Simulation summary

OH-terminated m-HfO₂(1̄11) (terminal OH: 2.3 nm⁻², bridging OH: 2.3 nm⁻²), O atom (in C3H8AlO2; bonded to C and Al, and to Hf of the surface) of the adsorbed product of the step O-AlMe(OiPr)* + H2O → O-Al(OH)(OiPr)* + CH4 (earlier: AlMe2(OiPr) monomer binds at O-H and loses Me as CH4), adsorbed at a surface density of 0.76 × 10¹⁴ per cm² / r2SCAN ΔSCF on r2SCAN+rVV10 geometries (remark: its lab check passed, but had no case like this; the product may have lower forms) / O 1s BE (vs. E_vac of the adsorbate-free surface, one-point calibration to experiment) 536.76 eV / ΔBE(O 1s) vs. the substrate peak 1.56 eV / initial-state component of the O 1s binding energy shift with respect to the substrate line 0.54 eV / O 1s core-level shift from the substrate line (final-state part only) 1.02 eV
clean Cu₂O(111) surface, O atom (bonded to C, and to 2 Cu of the surface) of intact adsorbed Mo(CO)6, adsorbed at a surface density of 0.81 × 10¹⁴ per cm² / PBEsol ΔSCF on r2SCAN+rVV10 geometries (remark: its lab check passed, but had no case like this; another termination may be more stable; the surface is metastable, as it has a lower form; partly dissociated, with a bond stretched by over 18%; includes a rearrangement of the slab; a bond of the surface opens; less sure, as electrons probably drifted into a level that the hole pulls down) / O 1s BE (vs. E_vac of the adsorbate-free surface, one-point calibration to experiment) 536.59 eV / ΔBE(O 1s) vs. the substrate peak 0.58 eV
α-cristobalite SiO₂(101) at a surface chlorine coverage of 4.9 nm⁻², O atom (in O3; bonded to O, and to Si of the surface) of reacted O3 (turned into ClO3 (with Cl from the slab, on Si)), adsorbed at a surface density of 0.61 × 10¹⁴ per cm² / r2SCAN ΔSCF on r2SCAN+rVV10 geometries (remark: its lab check passed, but had no case like this; other products may be lower; less sure, as electrons probably drifted into a level that the hole pulls down) / O 1s BE (vs. E_vac of the adsorbate-free surface, one-point calibration to experiment) 538.37 eV / ΔBE(O 1s) vs. the substrate peak -0.08 eV / O 1s core-level shift from the substrate line (final-state part only) -1.08 eV
pristine tungsten (110) substrate, O atom (bonded to 3 W of the surface) of the adsorbed product of the step OH* → O* + H* (earlier: OH is adsorbed alone), adsorbed at a surface density of 0.88 × 10¹⁴ per cm² / PBEsol ΔSCF on r2SCAN+rVV10 geometries (remark: its lab check passed, but had no case like this; the product may have lower forms) / binding energy of the O 1s photoemission line (zero at the Fermi level, calibrated using one measured line) 530.76 eV
hydroxylated wurtzite ZnO(101̄0) slab with surface densities of 3.0 terminal OH, 3.0 bridging OH and 3.0 H₂O per nm², surface O atom (bonded to H and Zn, and to Zr of the adsorbate; accepting an H bond from O; 0.1 Å above the adsorbate-free surface's top heavy atom) beside the adsorbed product of the step O-H* + Zr(NMe2)4 → O-Zr(NMe2)3* + HNMe2, adsorbed at a surface density of 0.75 × 10¹⁴ per cm² / HSE06 ΔSCF on r2SCAN+rVV10 geometries (remark: its lab check passed, but had no case like this; the product may have lower forms) / O 1s BE (vs. E_vac of the adsorbate-free surface, one-point calibration to experiment) 536.54 eV / ΔBE(O 1s) vs. the substrate peak 1.59 eV
amorphous InGaZnO₄ with 6.9 OH groups/nm², O atom (in a molecule with no bond to the surface; bonded to C; one of 2 alike) of intact adsorbed CoCp(CO)2, adsorbed at a surface density of 0.86 × 10¹⁴ per cm² / HSE06 ΔSCF on r2SCAN+rVV10 geometries (remark: its lab check passed, but had no case like this; one small patch, and a learned potential made the glass; the surface is metastable, as it has a lower form) / O 1s BE (vs. E_vac of the adsorbate-free surface, one-point calibration to experiment) 538.74 eV / ΔBE(O 1s) vs. the substrate peak 4.20 eV
amorphous Ta₂O₅ with 4.7 OH groups/nm², O atom (bonded to H and C, and to Ta of the surface) of intact adsorbed EtOH, adsorbed at a surface density of 0.79 × 10¹⁴ per cm² / r2SCAN ΔSCF on r2SCAN+rVV10 geometries (remark: its lab check passed, but had no case like this; one small patch, and a learned potential made the glass; the surface is metastable, as it has a lower form) / O 1s BE (vs. E_vac of the adsorbate-free surface, one-point calibration to experiment) 538.42 eV / ΔBE(O 1s) vs. the substrate peak 3.19 eV / initial-state component of the O 1s binding energy shift with respect to the substrate line 1.69 eV / O 1s core-level shift from the substrate line (final-state part only) 1.50 eV
amorphous Al₂O₃ with 7.2 OH groups/nm², surface O atom (bonded to 3 Al, and to Hf of the adsorbate; 1.9 Å below the adsorbate-free surface's top heavy atom) beside intact adsorbed Hf(OiPr)4, adsorbed at a surface density of 0.45 × 10¹⁴ per cm² / r2SCAN ΔSCF on r2SCAN+rVV10 geometries (remark: its lab check passed, but had no case like this; one small patch, and a learned potential made the glass; the surface is metastable, as it has a lower form) / O 1s BE (vs. E_vac of the adsorbate-free surface, one-point calibration to experiment) 535.74 eV / ΔBE(O 1s) vs. the substrate peak -0.29 eV / initial-state component of the O 1s binding energy shift with respect to the substrate line -0.33 eV / O 1s core-level shift from the substrate line (final-state part only) 0.04 eV
adsorbate-free β-Ga₂O₃(010), O atom (bonded to H and C, and to Ga of the surface; donating an H bond to O) of intact adsorbed EtOH, adsorbed at a surface density of 0.73 × 10¹⁴ per cm² / r2SCAN ΔSCF on r2SCAN+rVV10 geometries (remark: its lab check passed, but had no case like this; the surface is metastable, as it has a lower form) / O 1s BE (vs. E_vac of the adsorbate-free surface, one-point calibration to experiment) 538.75 eV / ΔBE(O 1s) vs. the substrate peak 2.41 eV / initial-state component of the O 1s binding energy shift with respect to the substrate line 1.50 eV / O 1s core-level shift from the substrate line (final-state part only) 0.91 eV
Si(111), with one CH3 on each top Si atom, O atom (bonded to 2 Si of the surface; one of 2 alike) of reacted RuO4 (split into HORu (with H from the slab, on C) and 3 × O (on Si)), coverage 0.87 per nm² / PBEsol ΔSCF on r2SCAN+rVV10 geometries (remark: its lab check passed, but had no case like this; other products may be lower) / O 1s BE (vs. E_vac of the adsorbate-free surface, one-point calibration to experiment) 535.01 eV
amorphous HfO₂ capacitor with Ti₃AlC(001) electrodes, O atom (bonded to 1 Ti at 1.98 Å and 2 Hf at 2.02 to 2.06 Å; 4.1 Å from the defect's centre; 2.0 Å into the amorphous HfO2 from the electrode's outer plane) at O on C's site (2.0 Å into the electrode from the electrode's outer plane) in a stack / LAK ΔSCF on r2SCAN geometries (remark: atoms' shifts narrowly missed their lab check; one small model of the interface; the stack's own moments are left out; the oxide's binding energies are probably too high) / O 1s CEBE (zero at E_F, scale calibrated to one measured line) 530.86 eV
bixbyite-phase In₂O₃(111) after hydroxylation, with 3.4 OH/nm² in bridging positions, surface O atom (bonded to H and In, and to Mg of the adsorbate; 0.7 Å above the adsorbate-free surface's top heavy atom) beside the adsorbed product of the step O-H* + MgCp2 → O-Mg(C5H5)* + CpH, adsorbed at a surface density of 0.56 × 10¹⁴ per cm² / PBEsol ΔSCF on r2SCAN+rVV10 geometries (remark: its lab check passed, but had no case like this; the product may have lower forms) / O 1s BE (vs. E_vac of the adsorbate-free surface, one-point calibration to experiment) 535.81 eV / ΔBE(O 1s) vs. the substrate peak 1.75 eV